| compound | symmetry | theory | result |
|---|---|---|---|
| Ni15Zn4Al intermetallic | P4/mmm, no. 123 | r2SCAN | saturation magnetic polarisation J_s 0.36 T; spin polarization of the density of states at the Fermi level -61 % |
| BaTiP2S8 | P-3, no. 147 | r2SCAN | shear modulus of elasticity 26.0 GPa; elastic modulus (E) 63.0 GPa; Poisson ratio 0.21; ρ_calc 3.14 g/cc; inverse volume compressibility 35.6 GPa; universal elastic anisotropy index 0.59 |